First-principles data

Calculations on H<sub>4</sub>OSc<sub>2</sub> [No. 160] with r2SCAN yield a shear modulus μ of 66 GPa and an E-modulus of 160 GPa.

Calculations on full-Heusler Fe<sub>2</sub>GeTi with r2SCAN yield a shear modulus μ of 149 GPa and an E-modulus of 368 GPa.

With r2SCAN+U, we obtain for Zn6FeGaO9 [P63/mmc] a shear modulus μ of 45 GPa and an E-modulus of 124 GPa.

With r2SCAN+rVV10, we obtain for C<sub>16</sub>S<sub>2</sub>Te [No. 1] a shear modulus μ of 70 GPa and an E-modulus of 169 GPa.

With r2SCAN, we obtain for Fe2CoNi3B3 [Fmmm] a shear modulus μ of 125 GPa and an E-modulus of 322 GPa.

Calculations on Y<sub>4</sub>MgFe intermetallic [No. 216] with r2SCAN yield a shear modulus μ of 17 GPa and an E-modulus of 44 GPa.

With r2SCAN, we obtain for CuLa<sub>4</sub>Mn<sub>3</sub>O<sub>4</sub>P<sub>3</sub>Te [No. 129] a shear modulus μ of 42 GPa and an E-modulus of 108 GPa.

Calculations on yttrium titanium oxide (YTi<sub>7</sub>O<sub>12</sub>) [No. 15] with r2SCAN+U yield a shear modulus μ of 62 GPa and an E-modulus of 167 GPa.